Simulation summary

## Be2TeSe (P-4m2)
G0W0 with spin-orbit coupling results
calculated band-gap energy: 3.0 eV

## NbTeI (R3m)
r²SCAN+rVV10 results
bulk modulus B0: 45 GPa